First-principles data

When one Xe atom in amorphous SiOCN with 11 at.% H (Si40O40N18C10H14 model) (diffusion bottleneck of a single cell, in an Si7N2O5 ring, centered 1.79 Å from the closest atom of the guest-free glass, closest contact d(Xe–O) = 2.66 Å) is calculated with PBE0-D3(BJ) on r²SCAN+rVV10 geometries (remark: not checked against measurements; the glass is a bond-switching model), the barrier to permeation (highest point of the easiest path through the glass, relative to the free gas) is 4.53 eV and the barrier to diffusion (highest point of the easiest path through the glass, relative to the lowest site) is 5.05 eV.
When an isolated slab with 5 metal-atom layers built from bulk P21/c HfO2 in the (-111) orientation (1 NH3 adsorbed on each surface per 44 Å² cell) is calculated with r²SCAN+rVV10 (remark: not checked against measurements; sensitive to the arrangement of H; the k-mesh can miss a band edge), the ionisation energy (mean of both faces) is 5.46 eV, the electron affinity (mean of both faces) is 1.02 eV and the computed band gap (counting any surface states) is 4.5 eV.
When a 2-atom Ni cluster on bare tetragonal W2N(001), of the β-Mo2N type (lowest form found, unreacted with the surface) is calculated with RPBE (remark: the same calculation in r2SCAN+rVV10 missed its lab check; rests on an intact structure that is metastable against reacting with the surface; the surface is metastable, as it has a lower form), the binding energy per atom against isolated adatoms (positive if bound) is -0.26 eV, the energy to detach one atom as an isolated adatom is -0.52 eV, the energy per atom relative to the bulk metal is 0.49 eV and the binding energy per atom against free atoms (positive if bound) is 3.65 eV.
When the aqueous cleavage of the Si-Ge bond of Si(OSiH3)(GeH3)2-GeH3 (a cluster model of SiGe under its native oxide) by HF2⁻ (3 further explicit waters, etchant at 1 mol/L, associative path) is calculated with LC-ωPBE-D3(BJ)/SMD//B3LYP-D4 (remark: this method missed its lab check), the Gibbs energy of the fourth transition state relative to the separated reactants (2 H transfers, 25 °C) is 77.7 kJ/mol and the Gibbs energy of the product complex relative to the separated reactants (25 °C) is -59.6 kJ/mol.
When the reaction In(NMe2)3* → In vacancy + In(NMe2)3(g) at a top In atom (originally bonded to 6 F) on InF3(01-12) surface (1.17 nm² surface cell) is calculated with rev-vdW-DF2//r²SCAN+rVV10 (remark: not checked against measurements; a state may be metastable), the desorption energy of the etch product is 4.36 eV.
When the gas-phase reaction PCl2(OEt) → PCl2 + OEt is calculated with CCSD(T)//PBE0-D3(BJ) (remark: not checked against measurements), the bond dissociation enthalpy at 298 K is 369.5 kJ/mol.
We ran LAK on r²SCAN geometries on Si3Ge (P-4m2) containing 1.5×10²¹ In atoms/cm³ in place of 12.5% of the Ge atoms (neutral dopants arranged periodically in an ordered alloy, fixed undoped r2SCAN cell, without spin-orbit interaction) (remark: the same calculation in HSE06 missed its lab check) and found that its computed change in the band gap on doping (between the host-like band edges) is -0.198 eV.
We ran r²SCAN + T-matrix and Boltzmann transport on a C-on-Al substitution in alpha-alumina (charge state +1, off-center C, phonon-carrier scattering neglected, directionally averaged) (remark: this method missed its lab check on dopants that give free carriers; the defect's scattering is probably a little low) and found that its threshold defect concentration (lowering the lattice thermal conductivity at 300 K by 10%) is 3.1e+19 cm⁻³ and its threshold defect concentration (lowering the lattice thermal conductivity at 300 K by 50%) is 5.2e+20 cm⁻³.
When an isolated pair of neutral Si and Bi atoms (lowest electronic state found, classical scattering by the repulsive part of the potential, by centre-of-mass energy) is calculated with scalar-relativistic r²SCAN (remark: not checked against measurements), the momentum-transfer cross section (at 100 eV) is 4.36 Å², the momentum-transfer cross section (at 300 eV) is 2.67 Å², the momentum-transfer cross section (at 1000 eV) is 1.42 Å² and the momentum-transfer cross section (at 3000 eV) is 0.707 Å².
We ran ωB97M-V/SMD//B3LYP-D4 with no outer waters on the aqueous conversion of [Co(NH3)2(OH)(H2O)3]⁺ (octahedral, quartet) to [Co(NH3)2(OH)(H2O)]⁺ (tetrahedral, quartet) (balanced by liquid water) (remark: not checked against measurements) and found that its standard Gibbs energy change at 25 °C is -12.2 kJ/mol.
We ran r²SCAN+rVV10 on tetragonal (P42/nmc) ZrO2 with La on 12.5% of the cation sites and compensating vacancies on 3.12% of the O sites, with the dopants filling adjacent cation planes in turn, normal to the polar phase's b axis (stress-free, Zr28La4O62 cell) (remark: not checked against measurements; the tetragonal cell is distorted, and is tetragonal only on average) and found that its shortest edge of the pseudocubic cell is 5.161 Å, its middle edge of the pseudocubic cell is 5.181 Å and its longest edge of the pseudocubic cell is 5.206 Å.
When hydrogenated a-C containing 36 atom % H (C96H54 supercell) (over 5 realizations of a 150-atom cell) is calculated with PBE0-D3(BJ) on r²SCAN+rVV10 geometries (remark: the glass is a bond-switching model), the computed median gap at Γ with tail states is 3.52 eV.
We ran HSE06 ΔSCF on r²SCAN+rVV10 geometries on a Hf atom (in C9H24HfN3; bonded to 3 N, H and 2 C, and to N of the surface) of the adsorbed product of the step Hf(NEtMe)4 → Hf(NEtMe)3* + NEtMe* on clean β-Si3N4(0001) slab (surface concentration Γ = 0.67 nm⁻²) (remark: not checked against measurements; the surface is metastable, as it has a lower form; the product may have lower forms; less sure, as electrons probably drifted into a level that the hole pulls down; less sure for a transition metal in a compound) and found that its core-level Hf 4f7/2 binding-energy shift (relative to Hf bonded to 4 N in gaseous Hf(NEtMe)4) is 2.66 eV.
When the Hf(0001)/w-GaN(0001)/Hf(0001) junction in short circuit (8 cation planes thick, hcp Hf strained to fit the film, single domain) is calculated with RPBE on r²SCAN+rVV10 geometries (remark: the same calculation in HSE06 missed its lab check; an interface reacted; in GaN, electron barriers came out too high and hole barriers too low), the electron barrier (interface that the polarization points away from) is 0.32 eV, the electron barrier (interface that the polarization points toward) is 1.49 eV, the hole barrier (interface that the polarization points away from) is 1.67 eV and the hole barrier (interface that the polarization points toward) is 0.50 eV.
We ran harmonic transition-state theory on rev-vdW-DF2 on the reaction SiH(CH3)2* → SiHCH3* + CH3* on Cu(111) (remark: this method missed its lab check on barriers) and found that its log10 of the forward rate constant in s⁻¹ (200 °C) is -0.5, its log10 of the forward rate constant in s⁻¹ (300 °C) is 1.8, its log10 of the forward rate constant in s⁻¹ (400 °C) is 3.4 and its log10 of the backward rate constant in s⁻¹ (300 °C, per site at unit coverages) is 9.0.
We ran ωB97M-V//ωB97X-D3(BJ) on the gas-phase DEA channel IrCl(PF3) + e⁻ → IrCl⁻ + PF3 (remark: not checked against measurements; a ground state's spin is unsure) and found that its thermochemical threshold energy at 0 K is 0.49 eV.
When a 6-atom Ta cluster on TiN(111), with a full layer of O in the places of the next N (unreacted with the surface) is calculated with RPBE (remark: the same calculation in r2SCAN+rVV10 missed its lab check; a larger cell may hold a lower, longer shape; rests on an intact structure that is metastable against reacting with the surface; an idealized termination), the energy of the heaped or upright form less the flat-lying form is -1.96 eV.
When the SF4 + Cl⁻ channel of DEA to gaseous SF4Cl is calculated with ωB97M-V//ωB97X-D3(BJ) (remark: not checked against measurements), the thermochemical threshold energy at 0 K is -3.42 eV.
We ran DFT-r2SCAN on the lithium niobate(01-12) surface (space group No. 161) (LiNbO3-type structure, 18.7 Å slab, relaxed in the 1×1 cell, cut between atomic planes 0.98 Å apart, with Li outermost on one side and O on the other, on the side cut with O outermost, for the O atom 2.48 Å below the outermost atom) (remark: may depend on the slab's thickness) and found that its outward displacement from the bulk site is 0.08 Å, its lateral displacement from the bulk site is 0.06 Å, its Bader charge is -1.22 e and its shortest O-Nb distance is 1.832 Å.
When substitutional Pt in cubic diamond (carbon) is calculated with DFT-r2SCAN (remark: this charge state isn't settled), the Bader charge of the Pt atom (defect charge -1) is 0.31 e.
When a Zn atom (bonded to 5 O; 3.52 Å from the defect) at an O vacancy (charge +2; the missing O was bonded to 3 In; nearest metals In at 2.1 Å, In at 2.4 Å, In at 2.5 Å, Ga at 3.1 Å and Zn at 3.5 Å) in non-crystalline In–Ga–Zn oxide with [In]:[Ga]:[Zn] = 5:1:3 is calculated with DFT-r2SCAN (remark: not checked against measurements; a learned potential made the glass; without the cell's charged background, about 0.2 eV higher per unit of positive charge; with the core hole its sign may differ), the initial-state Zn 1s binding-energy shift (relative to its element's mean in the defect-free film) is -0.11 eV and the initial-state Zn 1s binding-energy shift (relative to the same atom without the defect) is 0.01 eV.
When the Na + Os system (two neutral atoms in free space) (state: lowest found, energy reference: free atoms) is calculated with scalar-relativistic MP2 (remark: not checked against measurements; lacks spin-orbit coupling, which matters here), the interaction energy (0.9 Å apart) is 152.4 eV, the interaction energy (1 Å apart) is 98.54 eV, the interaction energy (1.1 Å apart) is 63.32 eV, the interaction energy (1.2 Å apart) is 40.88 eV, the interaction energy (1.3 Å apart) is 26.45 eV and the interaction energy (1.4 Å apart) is 17.18 eV.
We ran RPBE//r²SCAN+rVV10 on the reaction Cl* + H* → HCl(g) (recombinative desorption) at the two atoms of one dimer (Si-Cl and Si-H) on otherwise H-covered Si(001)-2×1, with one As atom in the nearest like top site that isn't bonded to the site (no H on As, 2.36 nm² cell) (remark: r2SCAN+rVV10 missed its lab check on barriers; the saddle may be that of another motion) and found that its activation barrier is 2.52 eV, its reverse barrier (from the adsorbed products) is 0.00 eV and its overall barrier (largest rise from any state to a later one, desorption included) is 2.52 eV.
When Ti in place of Hf at the 180° domain wall on (100) in polar orthorhombic (Pca21) Hf0.5Zr0.5O2 (with the tetragonal pattern reversed and the polar layers in register, cations ordered in planes that alternate along c, charge 0, defect at (0, 0, 0) of the non-polar parent's cell, one defect per 51 Å² of wall, wall moving with oxygen crossing the cation plane) is calculated with r²SCAN on r²SCAN+rVV10 geometries (remark: not checked against measurements; the wall slides freely from some places), the highest overall climb for the wall to pass the defect (easier direction) is 0.235 eV and the highest overall climb for the wall to pass the defect (harder direction) is 0.261 eV.
When the gas-phase association complex of MoOF4 and cyclo-(OSiH2OSiH2OSiH2) preceding formation of MoO(OSiH2OSiH2OSiH2F)F3 (singlet; second reactant: a molecular model of a siloxane ring of three Si; surface modeled: silica) is calculated with ωB97X-D3(BJ), the entropy at 298 K and 1 bar relative to the separated reactants is -160.1 J/(mol K) and the total Hirshfeld charge on the first reactant's atoms is -0.03 e.
When an adsorbed Mo monomer on the p(2×2) buckled-dimer phase of clean Si(100) is calculated with rev-vdW-DF2 (remark: the same calculation in r2SCAN+rVV10 missed its lab check on metal adatoms; it lies within the top layers, so is no ordinary adatom), the adsorption energy from the free atom (negative if bound) is -5.023 eV.
When cyclic CH2CH2CH2CH2CH2CH2 adsorbed on the Si-terminated (10-11) surface of hexagonal MoSi2 is calculated with rev-vdW-DF2, the C-C bond length within the adsorbate is 1.53 Å.
We ran ωB97M(2)//PBE0-D3(BJ) on the gas-phase reaction Ge(nBu)Cl3 → GeCl3 + nBu and found that its bond dissociation enthalpy at 298 K is 332.9 kJ/mol.
When a single interstitial K atom in a-LaAlO3 (Fermi level at the middle of the band gap) is calculated with DD-PBE0 on r²SCAN geometries (remark: not checked against measurements; a learned potential made the glass), the most stable charge state is 1 e.
When the reaction Ir(EtCp)* + O* → Ir* + cyclo[C(CH2CH3)(O)CHCHCHCH]* on Ir(211) is calculated with r²SCAN+rVV10//rev-vdW-DF2 (remark: the same calculation in rev-vdW-DF2 missed its lab check; the saddle is only one stage's, and another may be higher; DFT didn't follow the whole path), the activation barrier from the separately adsorbed reactants is 2.98 eV.
When an O vacancy in amorphous In-Ga-Zn oxide (In:Ga:Zn = 1:1:2) is calculated with r²SCAN + transition-state theory (remark: a learned potential made the glass; not checked against measurements), the standard deviation over samples of the activation energy of the defect's diffusivity (charge +2, 100 to 400 °C) is 0.14 eV.
We ran RPBE//rev-vdW-DF2 on the bond scission of adsorbed ZnCl2 that gives ZnCl* and Cl* on rhodium (111) (remark: this method puts whole depositions too far uphill) and found that its reaction energy (each species adsorbed separately) is -0.49 eV.